DFT results

1. reaction Rh(hfac)(CO)2(g) + 10 H2O(g) → Rh(s) + 7 CO2(g) + 15/2 H2(g) + 6 HF(g), hfac: hexafluoroacetylacetonate: rev-vdW-DF2 (remark: this method missed its lab check, putting depositions too far uphill) electronic reaction energy -0.21 eV, reaction free energy with each gas at 1 bar (200 °C) -7.30 eV, reaction free energy with each gas at 1 bar (300 °C) -8.45 eV, reaction free energy with each gas at 1 bar (400 °C) -9.63 eV
2. NbC [Fm-3m, cubic], Os_Nb defect: optB86b-vdW on r²SCAN geometries (remark: not checked against measurements) solution energy (against bulk Os and bulk Nb) 3.75 eV
3. bare monoclinic HfO2(001), surface Hf atom (bonded to 4 O and 2 H, and to Si of the adsorbate; 0.8 Å below the adsorbate-free surface's top heavy atom) beside intact adsorbed Si2H6, coverage 0.95 per nm²: r²SCAN+rVV10 (remark: the surface is metastable, as it has a lower form; at best metastable, as a reacted form is lower; a bond of the surface opens) shortest bond length Hf-O 1.90 Å, longest bond length Hf-O 2.19 Å, shortest bond length Hf-H 2.04 Å, longest bond length Hf-H 2.08 Å, bond length Hf-Si (to the adsorbate) 2.94 Å
4. SiO2 on unstrained Si0.25Ge0.75(001), O atom (bonded to 2 Si at 1.62 Å with an angle of 124°; 3.3 Å from the defect's centre; 2.2 Å into the amorphous SiO2 from the interface) at a Ge dangling bond (backed by two Si and one Ge) with added F (charge 0; 0.6 Å into the Si0.25Ge0.75 from the interface) in a stack: r²SCAN ΔSCF on HSE06 geometries (remark: atoms' shifts narrowly missed their lab check; one small model of the interface; the alloy is an ordered stand-in) core-level O 1s binding-energy shift (relative to the mean line inside the amorphous SiO2 without the defect) -0.57 eV